Calculated properties

At the transition-state theory on optB88-vdW//r2SCAN+rVV10 level, the reaction [C2F3O2]* + HfCl4 → Cl* + [C2F3O2]HfCl3 at a full inhibitor layer of CF3COOH (bound by CF3COOH + OH* → C2O2F3* + H2O; 3.4 per nm²) on OH-terminated amorphous SiO$_2$ (4.1 OH nm⁻²) (1.45 nm² supercell, gas pressure 10 Pa) (remark: not checked against measurements; an unconfirmed saddle; one patch of a glass that a learned potential made; the slab has a lower form; with estimated vibrations) shows a log10(k/s⁻¹) from the adsorbed state at 250 °C of 1.2. According to transition-state theory on ωB97M-V//r2SCAN+rVV10, the reaction Mo(CO)6 → Mo(CO)5* + CO at a full inhibitor layer of acetic acid (bound by AcOH + NH2* → C2H3O2* + NH3; 4.3 per nm²), less one molecule per cell, on amorphous Si$_3$N$_4$ with 4.3 NH$_2$ and 4.3 NH per 100 Å² of surface (1.16 nm² supercell, gas pressure 10 Pa) (remark: not checked against measurements; its edge-sharing tetrahedra may be unusually reactive; one patch of a glass that a learned potential made; the slab has a lower form; with estimated vibrations) has a log10(k/s⁻¹) from the adsorbed state at 250 °C of 1.3. According to transition-state theory on optB88-vdW//r2SCAN+rVV10, the reaction Hf(OtBu)4 → Hf(OtBu)3* + OtBu* (Hf(OtBu)4 = tetrakis(tert-butoxo)hafnium) at a full inhibitor layer of 3-hexyne (bound by hexyne → C6H9* + ½ H2; 3.4 per nm²) on bare W(110) surface (1.48 nm² supercell, gas pressure 10 Pa) (remark: not checked against measurements; a surface atom is drawn up, over an unknown barrier; from a constrained structure, not a true saddle; with estimated vibrations) has a log10(k/s⁻¹) from the adsorbed state at 250 °C of -40.2. According to transition-state theory on optB88-vdW//r2SCAN+rVV10, the reaction N-H* + Mo(C6H6)2 → N-Mo(C6H6)(C6H6·H)* on AlN(0001), with NH2 on three in four of the top Al atoms and NH3 on the rest (1.00 nm² cell, gas at 10 Pa) (remark: r2SCAN+rVV10 missed its lab check on sticking probabilities; a lower path may exist; an upper limit; the polar slab has an unscreened field; with estimated vibrations) has a log10(k/s⁻¹) from the adsorbed state at 250 °C of -20.3. According to transition-state theory on HSE06-D3(BJ)//r2SCAN+rVV10, the reaction BuPO3H2 → O2P(OH)Bu* + H* (by O-H scission; BuPO3H2 = butylphosphonic acid) on OH-terminated amorphous Al$_2$O$_3$ (7.2 OH nm⁻²) (1.11 nm² supercell, gas pressure 10 Pa) (remark: r2SCAN+rVV10 missed its lab check on sticking probabilities; one patch of a glass that a learned potential made; other bonds change too; the slab has a lower form; with estimated vibrations) has a log10(k/s⁻¹) from the adsorbed state at 250 °C of 7.6. According to transition-state theory on rev-vdW-DF2//r2SCAN+rVV10, the reaction Mo(cht)(CO)3 → Mo(cht)(CO)2* + CO* (Mo(cht)(CO)3 = tricarbonyl(cycloheptatriene)molybdenum) at a full inhibitor layer of butylphosphonic acid (bound by BuPO3H2 → PC4H10O3* + ½ H2; 5.9 per nm²), less one molecule per cell, on bare Mo(110) (1.54 nm² cell, gas at 10 Pa) (remark: not checked against measurements; from a constrained structure, not a true saddle; the inhibitors move aside, over an unknown barrier; the reference layer relaxed to a lower form; with estimated vibrations) has a log10(k/s⁻¹) from the adsorbed state at 250 °C of -67.4. At the transition-state theory on rev-vdW-DF2//r2SCAN+rVV10 level, the reaction Ru(tmm)(CO)3 → C7H5O3Ru* + H* (by C-H scission; Ru(tmm)(CO)3 = tricarbonyl(trimethylenemethane)ruthenium) at a full inhibitor layer of trimethoxy(propyl)silane (bound by Si(nPr)(OMe)3 → SiC6H15O3* + ½ H2; 1.8 per nm²) on bare Pt(111) (1.67 nm² cell, gas at 10 Pa) (remark: not checked against measurements; an unconfirmed saddle; with estimated vibrations) shows a log10(k/s⁻¹) from the adsorbed state at 250 °C of -3.2. According to transition-state theory on optB88-vdW//r2SCAN+rVV10, the reaction Ru(PhEt)(Et-chd) → Ru(PhEt)* + Et-chd* (Ru(PhEt)(Et-chd) = (1-ethyl-1,4-cyclohexadiene)(ethylbenzene)ruthenium) at a full inhibitor layer of acetic acid (bound by AcOH → C2H3O2* + ½ H2; 7.6 per nm²) on bare Ru(0001) surface (1.57 nm² supercell, gas pressure 10 Pa) (remark: not checked against measurements; a structure isn't fully relaxed; a surface atom is drawn up, over an unknown barrier; from a constrained structure, not a true saddle; its electronic state is in doubt; with estimated vibrations) has a log10(k/s⁻¹) from the adsorbed state at 250 °C of -42.7. At the transition-state theory on optB88-vdW//r2SCAN+rVV10 level, the reaction C3H9Si* + H2 → C3H10Si + H* at a full inhibitor layer of (dimethylamino)trimethylsilane (bound by SiMe3(NMe2) + H* → SiC3H9* + C2H7N; 3.4 per nm²) on OH-terminated amorphous TiO$_2$ (4.1 OH nm⁻²) (1.46 nm² supercell, gas pressure 10 Pa) (remark: r2SCAN+rVV10 missed its lab check on layers' densities and losses; one patch of a glass that a learned potential made; with estimated vibrations) shows a log10(k/s⁻¹) from the adsorbed state at 250 °C of -10.8. According to transition-state theory on rev-vdW-DF2//r2SCAN+rVV10, the reaction Hf(NMe2)4 → Hf(NMe2)3* + NMe2* (Hf(NMe2)4 = tetrakis(dimethylamido)hafnium) on clean CoSi$_2$(111) whose top three atomic planes are Si, Co and Si, in that order (1.10 nm² supercell, gas pressure 10 Pa) (remark: this method missed its lab check on sticking probabilities; crowded by its periodic images) has a log10(k/s⁻¹) from the adsorbed state at 250 °C of 8.0. At the transition-state theory on ωB97M-V//r2SCAN+rVV10 level, the reaction C6H11* + H2 → C6H12 + H* at a full inhibitor layer of 3-hexyne (bound by hexyne + H* → C6H11*; 3.0 per nm²) on monoclinic ZrO$_2$($\bar{1}$11), hydroxylated (4.5 bridging OH per nm²) (1.33 nm² supercell, gas pressure 10 Pa) (remark: r2SCAN+rVV10 missed its lab check on layers' densities and losses; the adsorbed and transition states count from slightly different forms of the surface; the reference surface relaxed to a lower form; with estimated vibrations) shows a log10(k/s⁻¹) from the adsorbed state at 250 °C of -16.7. According to transition-state theory on HSE06-D3(BJ)//r2SCAN+rVV10, the reaction Si(nPr)(OMe)3 → Si(nPr)(OMe)2* + OMe* (opening one of the surface's Si-Si bonds; Si(nPr)(OMe)3 = trimethoxy(propyl)silane) on Si(100)-2×1:H, with a single H on every dimer atom (1.18 nm² supercell, gas pressure 10 Pa) (remark: r2SCAN+rVV10 missed its lab check on sticking probabilities; with estimated vibrations) has a log10(k/s⁻¹) from the adsorbed state at 250 °C of -7.6.